Computed values

According to HSE06 hybrid DFT, Fe on Mo's site in free-standing monolayer 2H-MoS2 (remark: such sites, shapes and spins missed their lab check) has a d(Fe–S) to the nearest neighbour at q = -1 of 2.42 angstrom, a q<sub>Bader</sub>(Fe), charge state -1 of 1.18 e, a spin magnetic moment per supercell, charge state -2 of 4 μB, a d(Fe–S) to the nearest neighbour at q = -2 of 2.42 angstrom and a q<sub>Bader</sub>(Fe), charge state -2 of 1.21 e.
According to HSE06 hybrid DFT, W-substitutional Fe in freestanding ML 2H-WS<sub>2</sub> (remark: such sites, shapes and spins missed their lab check) has a d(Fe–S) to the nearest neighbour at q = +1 of 2.32 angstrom, a q<sub>Bader</sub>(Fe), charge state +1 of 0.96 e, a d(Fe–S) to the nearest neighbour at q = 0 of 2.43 angstrom, a q<sub>Bader</sub>(Fe), charge state 0 of 1.12 e, a spin magnetic moment per supercell, charge state -1 of 3 μB and a d(Fe–S) to the nearest neighbour at q = -1 of 2.43 angstrom.